Calculated properties

ordered Cd$_{0.2}$Zn$_{0.8}$O (space group No. 119); HSE06 with spin-orbit coupling where it matters, at 300 K; density of states effective mass for electrons m$_{de}$ with the HSE06 hybrid functional: 0.23 m_0
Ta$_3$GaO$_9$ (space group No. 15); HSE06 with spin-orbit coupling where it matters, at 300 K; density of states effective mass for electrons m$_{de}$ with the HSE06 hybrid functional: 3.43 m_0